First-principles data

[r2SCAN+rVV10//rev-vdW-DF2] SiH2N(CH3)2(ads) → N(CH3)2(ads) + SiH2(ads) on Mo5Si3(110) with Si termination (remark: not checked against measurements): reaction energy at infinite separation of the adsorbed species = -0.14 eV